First-principles data

We ran B2GP-PLYP-D3(BJ)//ωB97X-D3(BJ) on the reaction BiCl3(g) + e⁻ → BiCl2⁻(g) + Cl(g) (remark: not checked against measurements) and found that its thermochemical onset at 0 K is 0.66 eV.
When the gas-phase dissociative ionization e⁻ + MoMeCl5 → MoMeCl4⁺ (rearranged) + Cl + 2 e⁻ is calculated with r²SCAN-D4//ωB97X-D3(BJ) (remark: not checked against measurements), the thermochemical onset at 0 K is 9.77 eV.